Calculated properties

With PBE, we obtain for Sr2TiNbSe6 [P-3m1] an energy of formation of -1.30 eV/atom.